Computed values

scheelite-type YVO4, Sn_Y defect, sublattice concentration 1/4; PBEsol; computed largest E_g near the Fermi energy 1.799 eV; computed gap between the highest occupied and lowest unoccupied levels 0.000 eV; vs expt.: undoped YVO4 (I41/amd): band gap 3.8 eV
ScInAl2N4 (Pmm2), Cd substituting for Al (site 1 of 2), 1 in 8; mBJ; computed largest E_g near the Fermi energy 1.192 eV; computed gap between the highest occupied and lowest unoccupied levels 0.000 eV
tetragonal CsFe2Sb2 (I4/mmm); TM (remark: doubtful: the cells may differ in a second way, such as a distortion that only some of them made, so their differences needn't come from the stated change); net spin moment 0.77 μB per atom
orthorhombic Ni8InSn2 (Immm); PBEsol; bulk modulus K 167 GPa
LaPd7 (Fm-3m); r2SCAN+SOC; D(E) averaged from about 0.4 eV below to about 0.4 eV above E_F 1.006 states/eV per atom
triclinic La4CoNi3O10 (P-1); r2SCAN; formation energy from the elements -2.53 eV per atom
orthorhombic HfRuSi (010) (Pnma), 4.0 Å thick film; r2SCAN; D(E) averaged from about 0.2 eV below to about 0.2 eV above E_F 0.952 states/eV per atom
MgLaNO (Pca21); r2SCAN+D3(BJ)-ATM; computed E_g 1.81 eV
hexagonal Pd3Ni (0001) (P6_3/mmc), 6.6 Å thick film; LDA; D(E) averaged from about 0.2 eV below to about 0.2 eV above E_F 2.018 states/eV per atom; spin polarization near E_F -70.78 %; maximum local spin moment 1.010 Bohr magnetons
trigonal LiLuTe2 (P-3m1), V_Te⁰ defect, periodic cell with 36 atoms; r2SCAN; average outward displacement of the defect's nearest neighbors 0.146 Å; maximum host-atom displacement Δr_max 0.205 Å
Y6NiSn2 (P-62m), Pb substituting for Sn, 1 in 6; r2SCAN; cell parameter a 8.530 Å; lattice parameter c 3.916 Å; average nearest-neighbor distance at the 11-coordinate dopant site 3.414 Å; lattice volume change on a per-atom basis 0.338 %
Pd2P (Cmc21); AM05; D(E) averaged from about 0.4 eV below to about 0.4 eV above E_F 0.357 states/eV per atom
tetragonal Cs2LiAgBr3Cl (P4mm); N12 (remark: doubtful: it includes the strain energy of another functional's geometry); excess enthalpy over a mechanical mixture of P4mm Cs2LiAgBr4 and P4mm Cs2LiAgCl4 -2.541 meV atom⁻¹
trigonal Cd6SeTe5 (P3m1); r2SCAN; cell parameter a 4.586 Å; lattice parameter c 22.52 Å
monoclinic Cu4Ag2PdIn3Sn2 (Pm); r2SCAN; formation energy from the elements 0.02 eV per atom
monoclinic Ga2AlN2As (Pm), Al_Ga⁰ defect (site 3 of 4), 24-atom cell, chemical potentials of the pure elements; r2SCAN+D4; formation energy E_f -1.09 eV
orthorhombic Ta5Nb3Co (Imm2); HSE06; V/N 17.1 Å3/atom
tetragonal BaTiO3 (P4mm), Lu substituting for Ba, 1 in 8; r2SCAN+rVV10 (remark: doubtful: it includes the strain energy of another functional's geometry); ΔE_sub 0.29 eV
rhombohedral Mg2Rh3Ge2 (10-11) (R-3m), 7.2 Å thick film; PBEsol; surface energy σ 1.74 J m-2
trigonal YCuS2 (11-20) (P3m1), 5.8 Å thick film; r2SCAN; surface energy σ 0.80 J m-2
monoclinic ZrGa2Al3 (001) (C2/c), 3.9 Å thick film; r2SCAN+SOC; D(E) averaged from about 0.2 eV below to about 0.2 eV above E_F 0.404 states/eV per atom
trigonal MgZrPd (P31m); MN15-L; D(E) averaged from about 0.4 eV below to about 0.4 eV above E_F 0.902 states/eV per atom
ZrMnGe, slab cut parallel to the (001) plane, about 14 Å thick, orientation given in the ordered crystal's axes, with tantalum in place of the outermost zirconium; r2SCAN (remark: doubtful); work function 3.71 eV
TaNb5W2 (I4/mmm); PET-MAD-S 1.6 (machine-learned potential) (remark: without LO-TO splitting); highest-frequency Γ mode without LO–TO splitting 208 cm-1